Compound, Method, Remark, Result
cubic sodium fluoride (100)/tetragonal lead titanate (100) junction, r2SCAN+rVV10, -, W_sep 0.675 J m-2; shortest interatomic distance across the interface 2.08 Å; interface dipole -1.29 eV
P63/mmc Pm(0001) on Fm-3m SrO(100), r2SCAN+rVV10, this method failed a lab check: work of separation, W_sep 0.859 J m-2
rhombohedral LaCuO3 (10-14)/hexagonal Zr5Si3 (10-10) junction, r2SCAN+rVV10, -, W_sep 5.07 J m-2; shortest interatomic distance across the interface 1.72 Å; ΔΦ (LaCuO3 relative to Zr5Si3) 1.96 eV
cubic lithium bromide (100)/tetragonal silver tetrafluoroaurate (100) junction, r2SCAN+rVV10, -, W_sep 0.514 J m-2; shortest interatomic distance across the interface 1.94 Å; interface dipole 7.71e-05 eV